{"compound": "Ge2H12B2N2", "space_group": "P21/c", "method": "rVV10", "mean electron effective mass [electron masses]": 0.81}
{"compound": "Re2HfS3Se2Te", "space_group": "Cm", "system": "under biaxial strain of -2.4% in the (001) plane", "method": "r²SCAN+rVV10", "remark": "doubtful", "mean electron effective mass [electron masses]": 1.34}
{"compound": "ZrSiC2", "space_group": "P3m1", "method": "PBEsol", "volume [Å³ per atom]": 13.1}
{"compound": "YPt2Ge2", "space_group": "P4/nmm", "method": "r2SCAN", "remark": "without LO-TO splitting", "highest zone-center phonon frequency [cm⁻¹]": 258}
{"compound": "InMnTa2", "space_group": "P4/mmm", "system": "at the lattice parameters of Hf2MnIn", "method": "r2SCAN", "mean distance to the nearest neighbour [Å]": 2.795, "mean distance from the Ta site to its 13 nearest neighbours [Å]": 2.996}
{"compound": "Xe", "space_group": "P63/mmc", "system": "at 6 GPa", "method": "PBEsol+D3(BJ)", "remark": "doubtful", "mean electron effective mass [electron masses]": 0.47}
{"compound": "ScKFr2Cl6", "space_group": "Fm-3m", "system": "at the lattice parameters of Fr2KAlCl6", "method": "HSE06", "mean distance to the nearest neighbour [Å]": 2.784, "mean distance from the Sc site to its 6 nearest neighbours [Å]": 2.468}
{"compound": "AuPtRh2Mg4", "space_group": "R-3m", "method": "mBEEF", "density of states within about 0.2 eV of the Fermi level [states/eV per atom]": 0.148}
{"compound": "CoMn3Nb2", "space_group": "R-3m", "method": "PBEsol", "reflectance at 589 nm [%]": 63.14, "refractive index at 589 nm": 3.566, "extinction coefficient at 589 nm": 4.225, "refractive index at 193 nm": 1.001, "extinction coefficient at 193 nm": 2.872}
{"compound": "C2H10N2OTe3W", "space_group": "P21/c", "method": "r²SCAN+D3(BJ)", "mean electron effective mass [electron masses]": 1.79}
{"compound": "C9H9ClO3", "space_group": "P21", "system": "at 1 GPa", "method": "LDA", "computed band gap [eV]": 2.75}
{"compound": "ordered In0.6Ga0.4Bi", "space_group": "P4/mmm", "method": "HSE06", "remark": "doubtful: it includes the strain energy of another functional's geometry", "formation energy [eV per atom]": 0.09}